DFT results

| Compound | System | Theory | Remark | Result |
|---|---|---|---|---|
| bare amorphous Al2O3 | reaction Ru(EtCp)2 → Ru(EtCp)* + EtCp* (Ru(EtCp)2 = bis(ethylcyclopentadienyl)ruthenium) at a full inhibitor layer of aniline (bound by aniline → C6H6N* + H*; 2.7 per nm²), less one molecule per cell,, 1.11 nm² cell | r2SCAN+rVV10 | an unconfirmed saddle; one patch of a glass that a learned potential made | reacting Ru-O distance at the transition state 2.09 Å; reacting C-Al distance at the transition state 2.01 Å; reacting Ru-C distance at the transition state (shortest of 5) 3.53 Å; reacting Ru-C distance at the transition state (longest of 5) 4.39 Å; reacting O-Al distance at the transition state 1.77 Å |
| clean (0001) surface of ruthenium | reaction [C6H6O3P]* + Ru(tmm)(CO)3 → [C6H6O3P]Ru(tmm)(CO)2* + CO (Ru(tmm)(CO)3 = tricarbonyl(trimethylenemethane)ruthenium) at a full inhibitor layer of phenylphosphonic acid (bound by PhPO3H2 → PC6H6O3* + ½ H2; 1.9 per nm²), 1.57 nm² cell | r2SCAN+rVV10 | - | reacting Ru-O distance at the transition state 2.62 Å; reacting Ru-C distance at the transition state 2.66 Å |
| wurtzite CoO(0001) with 5.7 bridging OH per nm² (a model of native cobalt oxide) | reaction [C4H9O3P]* + Ru(tmm)(CO)3 → [C4H9O3P]Ru(tmm)(CO)2* + CO (Ru(tmm)(CO)3 = tricarbonyl(trimethylenemethane)ruthenium) at a full inhibitor layer of butylphosphonic acid (bound by BuPO3H2 → PC4H10O3* + H*; 2.8 per nm²), less one molecule per cell,, 1.40 nm² cell | r2SCAN+rVV10 | an unconfirmed saddle | reacting Ru-O distance at the transition state 2.64 Å; reacting Ru-C distance at the transition state 2.69 Å |
| clean (111) surface of copper | reaction Ru(acac)2(CO)2 → Ru(acac)(CO)2* + acac* (Ru(acac)2(CO)2 = bis(acetylacetonato)dicarbonylruthenium) at a full inhibitor layer of aniline (bound by aniline → C6H6N* + ½ H2; 5.4 per nm²), less one molecule per cell,, 1.48 nm² cell | r2SCAN+rVV10 | a surface atom is drawn up, over an unknown barrier; an unconfirmed saddle; the inhibitors move aside, over an unknown barrier | reacting Ru-O distance at the transition state (shorter of two) 2.11 Å; reacting Ru-O distance at the transition state (longer of two) 2.76 Å; reacting Ru-Cu distance at the transition state 2.47 Å; reacting O-Cu distance at the transition state 1.99 Å |
| a-Si₃N₄ with 4.3 NH₂/nm² and 4.3 NH/nm² | reaction [C6H12BO2]* + Ru(tmm)(CO)3 → [C6H12BO2]Ru(tmm)(CO)2* + CO (Ru(tmm)(CO)3 = tricarbonyl(trimethylenemethane)ruthenium) at a full inhibitor layer of pinacolborane (bound by HBpin + H* → BC6H12O2* + H2; 1.7 per nm²), 1.16 nm² cell | r2SCAN+rVV10 | one patch of a glass that a learned potential made; the slab has a lower form | reacting Ru-O distance at the transition state 3.46 Å; reacting Ru-C distance at the transition state 3.18 Å |